DFT results

| Formula | Space group | System | Theory | Surface energy [J/m²] |
|---|---|---|---|---|
| monoclinic rubidium gallium iodide (RbGaI3) | P2_1/c | (100)-oriented surface | DFT (r2SCAN) | 0.07 |
| HfTe5 | Cmcm | (010) surface | r2SCAN+rVV10 | 0.14 |
| orthorhombic Li3MgZn intermetallic | Cmcm | (010)-oriented surface | DFT (r2SCAN) | 0.58 |
| orthorhombic Th3Mn intermetallic | Cmcm | (041)-oriented surface | DFT (r2SCAN) | 1.13 |
| tetragonal zirconium copper phosphide (Zr4CuP) | P4/mcc | (201)-oriented surface | DFT (r2SCAN) | 1.92 |
| orthorhombic In3PTe3 | Pmn2_1 | (100)-oriented surface | r2SCAN+rVV10 | 0.49 |
| Y2Mo3Si4 | P21/c | (011) surface | DFT (r2SCAN) | 1.95 |
| AgCdInSe3 | I-42d | (106) surface | r2SCAN+rVV10 | 0.51 |
| Pa2Os6B | Fm-3m | (331) surface | DFT (r2SCAN) | 2.83 |
| dolomite calcium magnesium dicarbonate | - | (01-12)-oriented surface | r2SCAN+rVV10 | 0.89 |
| monoclinic TeSe2 | C2 | (310)-oriented surface | r2SCAN+rVV10 | 0.26 |
| monoclinic magnesium zinc oxide (MgZn3O4) | Cm | (31-3)-oriented surface | DFT (r2SCAN) | 1.26 |